Simulation summary

[RPBE//rev-vdW-DF2] reaction Mo((CH3)3CN)2(N(CH3)2)2* → Mo(CH3C(CH2)(CH3)N)((CH3)3CN)(N(CH3)2)2* + H* on Mo(321) precovered with 1.8 (CH3)3CN per nm², supercell area of 1.67 nm²: transition-state energy relative to the gas-phase reactant = 2.42 eV, ΔETS relative to the clean surface (gas-phase reference for both) = 2.57 eV